## CsAgMgTe2 [#119], [100] axis strained uniaxially by -1.5%
PBEsol+D3(BJ)-ATM results
frequency of the lowest Γ-point optical mode (negative values denote imaginary frequencies): 52.51 cm⁻¹
orientationally averaged electronic relative permittivity ε_r,∞: 6.693
directionally averaged long-wavelength refractive index: 2.587

## In5N4As [#119]
GGA-PBEsol results
heat of formation: 0.07 eV/atom